Calculations on an O atom (bonded to 1 Ga and 2 Zn; 3.90 Å from the defect) at interstitial H (charge -1; as a hydroxyl; nearest metals Ga at 2.4 Å, Zn at 2.4 Å, Zn at 2.7 Å, Zn at 3.1 Å and Zn at 3.2 Å) in amorphous gallium-zinc oxide (1:1 Ga:Zn) with DFT-r2SCAN (remark: such values missed their lab check; a learned potential made the glass; metals trap two of the electrons, and in HSE06 such forms are almost never as stable as charge +1; includes a lasting rearrangement of the glass) yield a ¹⁷O QCC (C_Q) of 4.50 MHz and an EFG asymmetry parameter η of 0.37.
Calculations on an O atom (bonded to 3 In and 1 Zn at 2.10 to 2.15 Å) in amorphous In-Ga-Zn oxide (In:Ga:Zn = 4:1:1) (defect-free, quenched sample 1) with DFT-r2SCAN (remark: such values missed their lab check; a learned potential made the glass) yield a ¹⁷O QCC (C_Q) of 2.28 MHz and an EFG asymmetry parameter η of 0.57.
With LAK on r²SCAN geometries, we obtain for an O atom (bonded to 1 In, 1 Ga and 1 Zn; 2.75 Å from the defect) at interstitial H (charge +1; as a hydroxyl; nearest metals In at 2.7 Å, In at 2.8 Å, In at 2.9 Å, In at 2.9 Å and In at 3.0 Å) in non-crystalline In–Ga–Zn oxide with [In]:[Ga]:[Zn] = 2:3:1 (remark: such values missed their lab check; a learned potential made the glass) a ¹⁷O QCC (C_Q) of 5.05 MHz.
With LAK on r²SCAN geometries, we obtain for an O atom (bonded to 3 In and 1 Zn; 3.22 Å from the defect) at interstitial H (charge -1; as H on metal; nearest metals In at 1.7 Å, In at 3.1 Å, In at 3.3 Å, Ga at 3.6 Å and Zn at 3.7 Å) in non-crystalline In–Ga–Zn oxide with [In]:[Ga]:[Zn] = 3:1:2 (remark: such values missed their lab check; a learned potential made the glass; usually not the lowest form at this charge; the sign means little, as η is near 1) a ¹⁷O QCC (C_Q) of 2.49 MHz.
Calculations on an O atom (bonded to 1 In, 1 Ga and 2 Zn; 3.19 Å from the defect) at interstitial H (charge -1; as H on metal; nearest metals Zn at 1.7 Å, Zn at 1.7 Å, In at 2.8 Å, Ga at 3.0 Å and Zn at 3.4 Å) in non-crystalline In–Ga–Zn oxide with [In]:[Ga]:[Zn] = 1:1:4 with DFT-r2SCAN (remark: such values missed their lab check; a learned potential made the glass; usually not the lowest form at this charge) yield a ¹⁷O QCC (C_Q) of 3.14 MHz and an EFG asymmetry parameter η of 0.24.
With LAK on r²SCAN geometries, we obtain for an O atom (bonded to 4 In; 3.97 Å from the defect) at interstitial H (charge -1; as H on metal; nearest metals In at 1.9 Å, In at 2.0 Å, In at 2.9 Å, In at 3.1 Å and In at 3.1 Å) in amorphous In2O3 (remark: such values missed their lab check; a learned potential made the glass; usually not the lowest form at this charge) a ¹⁷O QCC (C_Q) of -1.49 MHz.
With LAK on r²SCAN geometries, we obtain for an O atom (bonded to 2 In and 2 Zn; 3.66 Å from the defect) at interstitial H (charge +1; as a hydroxyl; nearest metals Zn at 2.4 Å, Zn at 2.6 Å, Zn at 2.6 Å, Zn at 2.6 Å and Zn at 2.7 Å) in amorphous indium-zinc oxide (1:2 In:Zn) (remark: such values missed their lab check; a learned potential made the glass; the structure isn't a minimum in HSE06) a ¹⁷O QCC (C_Q) of 1.12 MHz.
With LAK on r²SCAN geometries, we obtain for an O atom (bonded to 1 In, 1 Ga and 2 Zn; 3.01 Å from the defect) at interstitial H (charge -1; as H on metal; nearest metals Zn at 1.7 Å, Zn at 1.9 Å, Zn at 2.1 Å, Ga at 2.7 Å and Zn at 2.7 Å) in amorphous InGaZnO4 of low density (5.53 g/cm³) (remark: such values missed their lab check; a learned potential made the glass; usually not the lowest form at this charge) a ¹⁷O QCC (C_Q) of 3.16 MHz.
Calculations on an O atom (bonded to 3 In and 1 Zn; 3.11 Å from the defect) at an O vacancy (charge 0; the missing O was bonded to 3 In; nearest metals In at 1.8 Å, In at 1.9 Å, In at 2.5 Å, In at 3.2 Å and Zn at 3.5 Å) in amorphous In-Ga-Zn oxide (In:Ga:Zn = 2:1:2) with DFT-r2SCAN (remark: such values missed their lab check; a learned potential made the glass) yield a ¹⁷O QCC (C_Q) of 1.68 MHz and an EFG asymmetry parameter η of 0.46.
With LAK on r²SCAN geometries, we obtain for an O atom (bonded to 1 In, 2 Ga and 1 Zn; 2.53 Å from the defect) at interstitial H (charge -1; as a hydroxyl; nearest metals Zn at 2.5 Å, Zn at 2.6 Å, In at 2.6 Å, In at 2.8 Å and Ga at 2.8 Å) in non-crystalline In–Ga–Zn oxide with [In]:[Ga]:[Zn] = 2:1:1 (remark: such values missed their lab check; a learned potential made the glass; metals trap two of the electrons, and in HSE06 such forms are almost never as stable as charge +1; includes a lasting rearrangement of the glass; the sign means little, as η is near 1) a ¹⁷O QCC (C_Q) of 3.58 MHz.
With LAK on r²SCAN geometries, we obtain for an O atom (bonded to 3 In; 3.94 Å from the defect) at an O vacancy holding one H (charge +1; as H on metal; the missing O was bonded to 3 In and 1 Zn; nearest metals In at 2.0 Å, In at 2.4 Å, In at 2.5 Å, Zn at 2.9 Å and In at 3.4 Å) in amorphous In-Ga-Zn oxide (In:Ga:Zn = 5:1:3) (remark: such values missed their lab check; a learned potential made the glass; the structure isn't a minimum in HSE06) a ¹⁷O QCC (C_Q) of 3.49 MHz.
With HSE06 on r²SCAN geometries, we obtain for an O atom (bonded to 4 In; 2.98 Å from the defect) at an O vacancy (charge 0; the missing O was bonded to 2 In and 1 Zn; nearest metals In at 1.7 Å, Zn at 1.7 Å, In at 1.8 Å, Zn at 3.4 Å and Zn at 3.5 Å) in amorphous indium-zinc oxide (1:1 In:Zn) (remark: such values missed their lab check; a learned potential made the glass) a ¹⁷O QCC (C_Q) of -0.49 MHz.
Calculations on an O atom (bonded to 1 In and 3 Zn; 3.35 Å from the defect) at an O vacancy (charge 0; the missing O was bonded to 1 In and 3 Zn; nearest metals Zn at 1.6 Å, Zn at 1.8 Å, In at 1.9 Å, Zn at 3.1 Å and Zn at 3.2 Å) in amorphous indium-zinc oxide (1:3 In:Zn) with LAK on r²SCAN geometries (remark: such values missed their lab check; a learned potential made the glass; it may ionize in a larger cell) yield a ¹⁷O QCC (C_Q) of 1.41 MHz.
With HSE06 on r²SCAN geometries, we obtain for an O atom (bonded to 1 In, 1 Ga and 1 Zn; 2.95 Å from the defect) at interstitial H (charge -1; as a hydroxyl; nearest metals Ga at 2.4 Å, In at 2.7 Å, In at 2.8 Å, Zn at 3.0 Å and In at 3.0 Å) in non-crystalline In–Ga–Zn oxide with [In]:[Ga]:[Zn] = 1:1:2 (remark: such values missed their lab check; a learned potential made the glass; it may ionize in a larger cell; metals trap two of the electrons, and in HSE06 such forms are almost never as stable as charge +1; includes a lasting rearrangement of the glass) a ¹⁷O QCC (C_Q) of 5.27 MHz.
With LAK on r²SCAN geometries, we obtain for an O atom (bonded to 3 In and 1 Ga; to 2 In and 1 Ga without the defect; 3.21 Å from the defect) at an O vacancy holding one H (charge -1; as H on metal; the missing O was bonded to 2 In and 1 Ga; nearest metals In at 2.0 Å, In at 2.0 Å, In at 3.4 Å, In at 3.4 Å and In at 3.5 Å) in amorphous indium-gallium oxide (3:1 In:Ga) (remark: such values missed their lab check; a learned potential made the glass; metals trap two of the electrons, and in HSE06 such forms are almost never as stable as charge +1) a ¹⁷O QCC (C_Q) of -2.48 MHz.
Calculations on an O atom (bonded to 1 In and 3 Zn; 3.31 Å from the defect) at an O vacancy holding one H (charge -1; as H on metal; the missing O was bonded to 2 In, 1 Ga and 1 Zn; nearest metals In at 2.0 Å, Zn at 2.0 Å, Ga at 2.5 Å, In at 2.6 Å and Zn at 3.1 Å) in non-crystalline In–Ga–Zn oxide with [In]:[Ga]:[Zn] = 1:3:6 with LAK on r²SCAN geometries (remark: such values missed their lab check; a learned potential made the glass; the structure isn't a minimum in HSE06; metals trap two of the electrons, and in HSE06 such forms are almost never as stable as charge +1; includes a lasting rearrangement of the glass) yield a ¹⁷O QCC (C_Q) of -2.31 MHz.